First-principles data

| Formula | Symmetry | System | Theory | V/N [A^3/atom] |
|---|---|---|---|---|
| PtAg$_3$ | Pnnm | - | PET-OMat-S (machine-learned potential) | 17.1 |
| ordered LiCl$_{0.75}$Br$_{0.25}$ | R$\bar{3}$m | P = 8 GPa | PET-OMat-S (machine-learned potential) | 15.0 |
| TiNbCu4 | Amm2 | +1% biaxial strain in the (001) plane | DFT-PBEsol | 13.4 |
| InGa3AlSb5 | Imm2 | - | DFT-PBE | 31.3 |
| Ca3Hf3Cd2C2 | P-4m2 | - | DFT-r2SCAN | 21.2 |
| BaSrTi$_2$O$_6$ | Fm$\bar{3}$m | +0.5% isotropic strain within the (110) plane | DFT-PBE | 12.8 |
| wurtzite AlP | P63mc | - | PET-MAD-S 1.6+D3(BJ) (machine-learned potential) | 20.3 |
| AlP$_2$N$_3$ | Fmm2 | - | r2SCAN+rVV10 | 10.9 |
| ordered Ge$_{0.125}$Si$_{0.875}$ | Pm | uniaxial strain ∥ [001]: +2.4% | Tersoff (force field) | 20.6 |
| AlGaB$_2$N$_4$ | Amm2 | uniaxial strain ∥ [001]: -1% | DFT-r2SCAN | 8.2 |
| ordered Hf$_{0.5}$Ti$_{0.5}$Mo | P2/m | - | DFT-PBEsol | 16.6 |
| LaYPt$_4$Ga$_4$ | P4mm | P = 12 GPa | PET-OMat-S (machine-learned potential) | 17.7 |